DFT results

At the r2SCAN level, La3Cu2Sn3 (Cmcm, #63) shows a ratio of the second-largest to the largest principal plasma energy of 0.91, a flat-surface solar absorptance of 49 %, a visible light transmittance of a film 10 nm thick of 25 %, a Q_LSP (−ε′/ε″) at 633 nm of 0.00, a reflectance (633 nm) of 51 % and a difference in %R between polarizations (λ = 633 nm) of 5 points.
At the r²SCAN's bands fitted to HSE06's (with spin-orbit coupling) level, Y2TeSe2 (Immm, #71) shows an E_g used (HSE06+SOC) of 1.76 eV.
According to strained cells' stresses (r²SCAN+rVV10), CdIn2SiAs4 (I-42m, #121) has a longitudinal modulus used as AMSET input of 106 GPa.
At the r²SCANh level, α-SrSiO3 (C2/c, #15) (remark: without LO-TO splitting) shows an ω_max(Γ) of 1162 cm⁻¹.
According to r2SCAN, KBaBO3 (C2/m, #12) has a net magnetization of 0.00 Bohr magnetons per atom.
At the G0W0@r²SCAN, with spin-orbit coupling where it matters, averaged at 300 K, over all directions level, Ag3AsSe4 (Pmn21) shows a mean effective mass of conduction electrons from one-shot GW of 0.169 m₀.
At the r2SCAN level, Mo2Ga5 (P4/mbm) shows a net magnetization of 0.00 Bohr magnetons per atom.
According to r2SCAN, a (001)-oriented surface of Sr2CuMnO3S (P4/nmm, #129) has a work function of 2.94 eV.
According to HSE06, LiAsF6·H2O (Imma, #74) has a theoretical band gap of 7.08 eV.
At the r2SCAN level, the (100) surface of ZrVF6 (Fm-3m) shows a surface energy of 0.47 J m-2.
At the r2SCAN level, GdPd2Si (Pnma, #62) (remark: the magnetic order is undecided) shows a maximum magnetic moment on an individual atom of 7.08 μB, a μ_0M of 1.18 T, an absolute value of the spin polarization at E_F of 23 % and an energy of the lowest non-ferromagnetic order relative to the ferromagnetic state of 3 meV per magnetic atom.
According to r²SCAN+rVV10, a (11-1)-oriented surface of Ag2InGaTe2Se2 (C2, #5) has a surface energy of 0.44 J m-2.